{"formula": "β-Ga2O3", "sg": "C2/m, monoclinic", "case": "Sn_Ga–Zn_Ga pair, charge +1, spin 1/2, on the Ga site with 4 O at a mean 1.84 Å and the Ga site with 6 O at a mean 2.00 Å, about Cs symmetry, nucleus: Sn with 6 O at 2.01 to 2.10 Å, part of the defect, 3.73 Å from the atom with the most spin", "xc": "DFT-HSE06", "remark": "the isotropic part lacks core polarization", "a_iso(¹¹⁹Sn) [MHz]": 8.21, "¹¹⁹Sn dipolar hyperfine coupling T (A∥ = a_iso + 2T) [MHz]": -0.42}
{"formula": "cassiterite (O2Sn)", "case": "Ir_Sn, charge +1, spin 1, about D2h symmetry, nucleus: Sn with 6 O at 2.06 to 2.12 Å, 3.73 Å from the atom with the most spin, mean of 4 alike", "xc": "PBEsol on HSE06 geometries", "remark": "the isotropic part lacks core polarization", "a_iso(¹¹⁹Sn) [MHz]": 16.0, "¹¹⁹Sn dipolar hyperfine coupling T (A∥ = a_iso + 2T) [MHz]": 0.42}
{"formula": "C", "sg": "Fd-3m", "case": "Sn on C's site next to a vacancy of C, charge +1, spin 1/2, about C2h symmetry, nucleus: Sn with 6 C at 2.09 to 2.10 Å, part of the defect, 2.09 Å from the atom with the most spin", "xc": "r2SCAN on HSE06 geometries", "remark": "the isotropic part lacks core polarization", "a_iso(¹¹⁹Sn) [MHz]": 1168, "¹¹⁹Sn dipolar hyperfine coupling T (A∥ = a_iso + 2T) [MHz]": -14.1}
{"formula": "monoclinic HfO2", "sg": "P21/c, monoclinic", "case": "Sn_Hf–W_Hf pair, charge -1, spin 1/2, about C1 symmetry, nucleus: Sn with 6 O at 2.06 to 2.39 Å, part of the defect, 3.43 Å from the atom with the most spin", "xc": "DFT-HSE06", "remark": "this charge is never the stable one; may be spin-contaminated; the isotropic part lacks core polarization", "a_iso(¹¹⁹Sn) [MHz]": 23417, "¹¹⁹Sn dipolar hyperfine coupling T (A∥ = a_iso + 2T) [MHz]": 87.8}
{"formula": "α-quartz O2Si", "case": "Hf_Si–Sn_Si pair, charge -1, spin 1/2, about C1 symmetry, nucleus: Sn with 4 O at 1.99 to 2.06 Å, part of the defect and with the most spin", "xc": "PBEsol on HSE06 geometries", "remark": "a lower, rearranged state exists; the isotropic part lacks core polarization", "a_iso(¹¹⁹Sn) [MHz]": -13548, "¹¹⁹Sn dipolar hyperfine coupling T (A∥ = a_iso + 2T) [MHz]": -183}